Simulation summary

Q: What does PBE0-D3(BJ)//ωB97X-D3(BJ) give for the gas-phase dissociative electron attachment e⁻ + Fe(dmbd)(CO)2 → Fe(CO)2⁻ + dmbd (dmbd: 2,3-dimethylbutadiene) (remark: not checked against measurements; a ground state's spin is unsure)?
A: The 0 K thermochemical threshold energy is 1.03 eV.

Task: estimate the r2SCAN-D4//ωB97X-D3(BJ) result for the reaction ZrF(OH)3(g) + e⁻ → ZrF(OH)2(g) + OH⁻(g) (remark: not checked against measurements).
Answer: 0 K thermochemical threshold energy 3.69 eV

Q: What does r2SCAN-D4//ωB97X-D3(BJ) give for the gas-phase ion-pair formation e⁻ + Rh(acac)(C4H6) → Rh(C4H6)⁺ + acac⁻ + e⁻ (acac: acetylacetonato, ligand: butadiene) (remark: not checked against measurements)?
A: The 0 K thermochemical threshold energy is 8.01 eV.

Q: What does CCSD(T)//ωB97X-D3(BJ) give for the gas-phase dissociative electron attachment e⁻ + InCl3(PH3) → InCl2(PH3)⁻ + Cl (remark: not checked against measurements)?
A: The 0 K thermochemical threshold energy is 0.87 eV.

Q: What does CCSD(T)//ωB97X-D3(BJ) give for the gas-phase dissociative ionization e⁻ + Si(NMe2)(OH) → Si(NMe2) + OH⁺ + 2 e⁻ (remark: not checked against measurements)?
A: The 0 K thermochemical threshold energy is 18.06 eV.

Task: estimate the PBE0-D3(BJ)//ωB97X-D3(BJ) result for the gas-phase dissociative ionization e⁻ + MoCp(allyl)(CO) → MoCp(CO)⁺ + allyl + 2 e⁻ (remark: not checked against measurements; a ground state's spin is unsure).
Answer: 0 K thermochemical threshold energy 9.72 eV

Task: estimate the CCSD(T)//ωB97X-D3(BJ) result for the gas-phase dissociative electron attachment e⁻ + RuOBr → RuBr + O⁻ (remark: not checked against measurements; some of this molecule's thresholds have a large triples correction; a ground state's spin is unsure).
Answer: 0 K thermochemical threshold energy 3.36 eV

Q: What does PBE0-D3(BJ)//ωB97X-D3(BJ) give for the gas-phase ion-pair formation e⁻ + Si(vinyl)F → Si(vinyl)⁺ + F⁻ + e⁻ (remark: not checked against measurements)?
A: The 0 K thermochemical threshold energy is 9.69 eV.